Relaxed structures from a DFT study of C on O's site next to Mg on Hf's site in HfO2 (Pca21); at a 4-fold site of O

They can include metastable forms, forms that only their symmetry keeps from distorting, and reference structures, such as a clean host or a free molecule. Many lattices were held, and may come from another functional. Learned potentials proposed many of the starting structures, and made any amorphous part.

A supercell with the defect (1 C, 31 Hf, 1 Mg and 63 O atoms, charge +4), relaxed in r2SCAN:
96
Lattice="10.4922 0 0 0 5.0301 10.1176 5.2461 -10.0602 0" pbc="T T T"
Hf 10.669 -8.906 0.014
Hf 5.44 -3.844 0.01
Hf 7.993 -6.217 0.054
Hf 8.058 -1.208 0.052
Hf 2.779 -1.095 0.074
O 11.878 -5.252 1.172
O 3.997 -4.821 1.234
O 4.006 0.217 1.245
O 6.628 -5.181 1.26
O 9.262 -4.834 1.282
O 1.387 -0.187 1.342
O 6.62 -0.194 1.263
O 9.268 0.19 1.276
O 13.856 -7.215 1.725
O 11.201 -7.886 1.801
O 5.962 -7.849 1.775
O 5.943 -2.823 1.813
O 8.595 -2.155 1.843
O 3.372 -2.13 1.843
O 8.562 -7.151 1.892
O 11.201 -2.88 1.928
Hf 12.981 -3.87 2.396
Hf 5.076 -6.157 2.468
Hf 10.352 -6.178 2.539
Hf 7.711 -3.84 2.534
Hf 5.084 -1.08 2.513
Hf 2.44 1.225 2.516
Hf 7.703 1.177 2.514
Hf 10.338 -1.152 2.595
O 3.982 0.331 3.725
O 6.539 -5.308 3.778
O 11.773 -5.084 3.769
O 3.896 -4.769 3.768
O 9.118 -4.799 3.794
O 6.488 -0.233 3.823
O 9.039 0.222 3.831
O 1.1 -0.12 3.977
O 12.425 -7.839 4.282
O 15.035 -7.112 4.255
O 7.114 -2.873 4.348
O 9.866 -7.122 4.384
O 9.818 -2.178 4.374
O 12.72 -2.794 4.482
O 4.391 -2.225 4.522
O 1.993 2.049 4.464
Hf 8.101 -6.214 5.021
Hf 13.295 -6.146 5.01
Hf 5.55 -4.027 5.098
Hf 10.618 -3.862 5.092
C 3.263 -2.442 5.128
Hf 8.07 -1.195 5.08
Mg 2.686 0.025 5.073
Hf 5.497 1.211 5.053
Hf 10.497 1.323 5.08
O 6.649 -5.289 6.338
O 11.912 -5.223 6.319
O 14.521 -4.878 6.339
O 9.278 -4.793 6.313
O 6.707 -0.16 6.331
O 9.446 0.058 6.349
O 3.247 -2.255 6.412
O 3.994 0.301 6.436
O 8.728 2.715 6.697
O 3.356 2.964 6.836
O 5.929 -2.88 6.852
O 11.234 -2.83 6.861
O 8.531 -2.207 6.919
O 0.859 2 6.918
O 6.022 2.197 6.872
Hf 10.332 -6.187 7.554
Hf 12.923 -3.961 7.646
Hf 7.671 -3.885 7.631
Hf 5.146 -1.126 7.562
Hf 7.733 1.179 7.614
Hf 10.338 3.762 7.602
Hf 10.241 -1.305 7.73
Hf 2.703 1.452 7.947
O 11.791 -0.159 8.619
O 14.326 -4.942 8.849
O 6.454 -5.269 8.89
O 11.72 -5.248 8.853
O 9.111 -4.853 8.86
O 6.465 -0.22 8.851
O 3.919 0.099 8.913
O 9.063 0.152 8.894
O 4.437 -2.306 9.162
O 4.352 2.702 9.213
O 12.358 -2.861 9.329
O 7.143 -2.893 9.431
O 7.138 2.175 9.384
O 9.758 2.783 9.362
O 9.748 -2.178 9.498
O 1.883 2.174 9.641
Hf 5.381 -3.872 10.111
Hf 13.287 -1.224 10.076
Hf 10.62 1.115 10.115

A supercell with the defect (1 C, 31 Hf, 1 Mg and 63 O atoms, charge +4), relaxed in HSE06:
96
Lattice="10.4922 0 0 0 5.0301 10.1176 5.2461 -10.0602 0" pbc="T T T"
Hf 5.378 -8.893 -0.001
Hf 10.668 -8.898 0.02
Hf 10.621 -3.911 0.002
Hf 5.437 -3.838 0.021
Hf 7.994 -6.215 0.06
Hf 8.057 -1.211 0.059
Hf 2.774 -1.095 0.081
O 11.891 -5.238 1.175
O 4.004 -4.827 1.243
O 4.017 0.208 1.243
O 6.636 -5.17 1.265
O 9.273 -4.842 1.284
O 1.398 -0.174 1.346
O 6.628 -0.183 1.267
O 9.278 0.18 1.278
O 13.867 -7.225 1.711
O 11.211 -7.875 1.79
O 5.971 -7.837 1.766
O 5.953 -2.811 1.803
O 8.606 -2.166 1.832
O 3.383 -2.139 1.828
O 8.572 -7.158 1.878
O 11.215 -2.868 1.913
Hf 12.984 -3.871 2.402
Hf 5.078 -6.158 2.477
Hf 10.352 -6.179 2.546
Hf 7.713 -3.836 2.543
Hf 5.087 -1.077 2.511
Hf 2.443 1.236 2.517
Hf 7.705 1.181 2.519
Hf 10.34 -1.155 2.6
O 3.979 0.327 3.719
O 6.532 -5.301 3.786
O 11.763 -5.076 3.773
O 3.887 -4.783 3.774
O 9.11 -4.809 3.799
O 6.481 -0.223 3.825
O 9.031 0.212 3.831
O 1.092 -0.11 3.981
O 15.023 -7.126 4.244
O 12.417 -7.831 4.273
O 7.111 -2.868 4.341
O 9.856 -7.131 4.373
O 9.813 -2.188 4.363
O 1.988 2.058 4.45
O 12.722 -2.789 4.473
O 4.385 -2.245 4.515
Hf 8.102 -6.218 5.029
Hf 13.297 -6.15 5.018
Hf 5.556 -4.025 5.111
Hf 10.614 -3.863 5.104
C 3.263 -2.454 5.12
Hf 8.071 -1.197 5.086
Mg 2.688 0.036 5.069
Hf 5.499 1.215 5.055
Hf 10.493 1.323 5.082
O 6.662 -5.277 6.345
O 11.92 -5.216 6.323
O 14.534 -4.895 6.342
O 9.288 -4.807 6.317
O 6.717 -0.151 6.335
O 9.458 0.047 6.344
O 3.249 -2.277 6.396
O 3.998 0.287 6.436
O 8.734 2.706 6.691
O 5.936 -2.868 6.847
O 3.366 2.95 6.83
O 11.232 -2.825 6.857
O 8.538 -2.215 6.909
O 0.864 2.008 6.903
O 6.027 2.206 6.861
Hf 10.329 -6.192 7.563
Hf 7.67 -3.877 7.643
Hf 5.15 -1.123 7.572
Hf 7.728 1.188 7.623
Hf 10.337 3.759 7.61
Hf 12.917 -3.961 7.654
Hf 10.239 -1.306 7.732
Hf 2.701 1.452 7.95
O 11.776 -0.147 8.626
O 6.438 -5.254 8.895
O 11.706 -5.233 8.855
O 9.095 -4.863 8.863
O 14.311 -4.949 8.852
O 6.454 -0.206 8.856
O 3.907 0.097 8.917
O 9.054 0.145 8.895
O 4.431 -2.308 9.155
O 4.345 2.692 9.206
O 12.348 -2.848 9.32
O 9.744 2.772 9.35
O 7.131 -2.878 9.423
O 7.124 2.189 9.375
O 9.734 -2.189 9.484
O 1.868 2.195 9.615
Hf 13.287 -1.227 10.083

A supercell with the defect (1 C, 31 Hf, 1 Mg and 63 O atoms, charge +4), relaxed in PBEsol:
96
Lattice="10.4922 0 0 0 5.0301 10.1176 5.2461 -10.0602 0" pbc="T T T"
Hf 10.671 -8.91 0.011
Hf 5.442 -3.845 0.006
Hf 8.059 -1.21 0.05
Hf 7.991 -6.219 0.056
Hf 2.779 -1.089 0.075
O 11.876 -5.254 1.18
O 3.994 -4.819 1.236
O 6.626 -5.179 1.263
O 9.26 -4.834 1.288
O 1.383 -0.188 1.345
O 6.617 -0.195 1.267
O 4.003 0.222 1.251
O 9.266 0.192 1.281
O 13.857 -7.215 1.724
O 11.202 -7.887 1.796
O 5.964 -7.846 1.765
O 5.944 -2.82 1.805
O 8.595 -2.153 1.843
O 3.374 -2.128 1.838
O 8.56 -7.149 1.895
O 11.197 -2.881 1.928
Hf 12.977 -3.869 2.394
Hf 5.074 -6.154 2.463
Hf 10.351 -6.178 2.538
Hf 7.707 -3.839 2.531
Hf 5.081 -1.077 2.514
Hf 2.433 1.226 2.518
Hf 7.7 1.175 2.512
Hf 10.336 -1.149 2.595
O 3.983 0.335 3.73
O 6.54 -5.309 3.778
O 11.774 -5.086 3.773
O 3.896 -4.767 3.77
O 9.12 -4.794 3.797
O 6.49 -0.234 3.828
O 9.036 0.225 3.839
O 1.093 -0.111 3.974
O 15.033 -7.108 4.249
O 12.424 -7.838 4.278
O 7.115 -2.875 4.345
O 9.866 -7.12 4.382
O 9.821 -2.173 4.377
O 12.716 -2.802 4.471
O 4.396 -2.226 4.509
O 1.985 2.055 4.463
Hf 8.103 -6.21 5.015
Hf 13.296 -6.144 5.005
Hf 5.551 -4.029 5.096
Hf 10.62 -3.862 5.09
C 3.265 -2.447 5.119
Hf 8.072 -1.195 5.08
Mg 2.68 0.042 5.09
Hf 5.501 1.21 5.052
Hf 10.491 1.33 5.086
O 6.65 -5.293 6.341
O 11.912 -5.225 6.321
O 14.52 -4.881 6.344
O 9.277 -4.792 6.316
O 6.709 -0.163 6.336
O 3.252 -2.262 6.409
O 9.441 0.06 6.359
O 4.006 0.302 6.45
O 8.738 2.708 6.683
O 5.934 -2.882 6.849
O 3.359 2.96 6.826
O 11.236 -2.832 6.861
O 8.534 -2.208 6.918
O 0.865 1.997 6.923
O 6.03 2.198 6.869
Hf 10.331 -6.187 7.547
Hf 12.923 -3.965 7.644
Hf 7.67 -3.887 7.628
Hf 5.148 -1.127 7.562
Hf 7.737 1.176 7.61
Hf 10.339 3.758 7.599
Hf 10.241 -1.308 7.734
Hf 2.712 1.462 7.964
O 11.789 -0.153 8.634
O 6.455 -5.272 8.893
O 11.722 -5.254 8.856
O 9.116 -4.856 8.864
O 14.329 -4.943 8.853
O 6.466 -0.221 8.856
O 3.922 0.093 8.92
O 9.06 0.149 8.902
O 4.434 -2.309 9.158
O 4.336 2.689 9.195
O 12.355 -2.861 9.324
O 7.143 -2.896 9.427
O 7.135 2.174 9.379
O 9.753 2.779 9.356
O 9.745 -2.18 9.5
O 1.878 2.178 9.654
Hf 5.381 -3.873 10.107
Hf 13.285 -1.225 10.077
Hf 10.619 1.11 10.114

A supercell with the defect (1 C, 31 Hf, 1 Mg and 63 O atoms, charge +4), relaxed in RPBE:
96
Lattice="10.4922 0 0 0 5.0301 10.1176 5.2461 -10.0602 0" pbc="T T T"
Hf 10.673 -8.911 0.004
Hf 7.996 -6.219 0.046
Hf 8.064 -1.206 0.042
Hf 2.788 -1.094 0.063
O 11.863 -5.272 1.163
O 3.988 -4.813 1.221
O 3.994 0.233 1.246
O 6.618 -5.195 1.252
O 9.248 -4.822 1.276
O 1.377 -0.206 1.341
O 6.609 -0.21 1.255
O 9.257 0.203 1.272
O 13.839 -7.199 1.744
O 5.946 -7.869 1.792
O 11.186 -7.905 1.819
O 5.926 -2.84 1.828
O 8.545 -7.138 1.916
O 11.179 -2.899 1.939
O 3.357 -2.111 1.863
O 8.579 -2.137 1.861
Hf 12.978 -3.867 2.38
Hf 5.074 -6.156 2.458
Hf 10.35 -6.178 2.53
Hf 7.706 -3.841 2.522
Hf 5.082 -1.081 2.51
Hf 2.437 1.215 2.521
Hf 7.7 1.172 2.507
Hf 10.338 -1.151 2.588
O 3.984 0.33 3.734
O 6.549 -5.318 3.766
O 11.786 -5.092 3.76
O 9.127 -4.785 3.787
O 3.904 -4.749 3.757
O 6.496 -0.246 3.82
O 9.05 0.236 3.828
O 1.108 -0.143 3.982
O 12.437 -7.854 4.298
O 15.055 -7.089 4.277
O 9.882 -7.104 4.403
O 7.12 -2.882 4.358
O 9.828 -2.163 4.391
O 12.715 -2.78 4.481
O 4.401 -2.2 4.541
O 1.999 2.037 4.482
Hf 8.099 -6.212 5.008
Hf 13.293 -6.142 4.998
Hf 5.544 -4.031 5.082
Hf 10.619 -3.863 5.078
C 3.26 -2.425 5.137
Hf 8.071 -1.194 5.072
Mg 2.682 -0.023 5.09
Hf 5.491 1.208 5.051
Hf 10.507 1.32 5.074
O 6.631 -5.309 6.328
O 11.899 -5.236 6.31
O 14.502 -4.852 6.332
O 9.259 -4.773 6.305
O 6.693 -0.175 6.323
O 3.223 -2.204 6.428
O 9.434 0.072 6.35
O 3.986 0.322 6.443
O 8.712 2.737 6.713
O 5.914 -2.899 6.864
O 11.231 -2.841 6.864
O 8.515 -2.188 6.937
O 0.846 1.978 6.937
O 6.009 2.18 6.892
O 3.335 2.987 6.85
Hf 10.333 -6.182 7.543
Hf 12.926 -3.964 7.635
Hf 7.67 -3.89 7.618
Hf 5.145 -1.128 7.551
Hf 7.738 1.169 7.601
Hf 10.338 3.762 7.59
Hf 10.248 -1.303 7.72
Hf 2.699 1.445 7.934
O 11.819 -0.181 8.591
O 11.74 -5.269 8.847
O 14.347 -4.93 8.841
O 6.482 -0.24 8.845
O 6.475 -5.292 8.884
O 9.133 -4.832 8.854
O 3.938 0.106 8.907
O 9.079 0.165 8.889
O 4.45 -2.298 9.175
O 4.375 2.729 9.234
O 12.374 -2.878 9.339
O 7.163 -2.915 9.448
O 7.164 2.155 9.398
O 9.783 2.802 9.381
O 9.775 -2.154 9.516
O 1.914 2.14 9.674
Hf 5.388 -3.88 10.104
Hf 13.291 -1.221 10.066
Hf 10.621 1.11 10.108
Hf 5.446 1.186 10.115
